DFT results

According to the study of a defect (r2SCAN, against HSE06's band edges), Ni replacing Ga (NiGa) in GaN (gallium mononitride) has an E_form (mid-gap Fermi level, growth conditions favoring the defect) of 3.26 eV.